We ran r²SCAN + transition-state theory on interstitial H in amorphous InGaZnO4 of low density (5.24 g/cm³) (168-atom sample no. 2) (remark: a learned potential made the glass; not checked against measurements) and found that its ratio of proton to deuteron diffusion coefficients at 100 °C is 2.6.